At the LAK on r2SCAN geometries level, an O atom (bonded to 2 In, 1 Ga and 1 Zn; 3.47 Å from the defect) at interstitial H (charge -1; as a hydroxyl; nearest metals Zn at 2.2 Å, Zn at 2.3 Å, Ga at 2.4 Å, In at 2.7 Å and In at 3.0 Å) in InGaZnO$_4$ in the amorphous phase (remark: such values missed their lab check; a learned potential made the glass; it may ionize in a larger cell; metals trap two of the electrons, and in HSE06 such forms are almost never as stable as charge +1; includes a lasting rearrangement of the glass) shows a ¹⁷O quadrupole coupling C_Q (eQV_zz/h) of -3.42 MHz.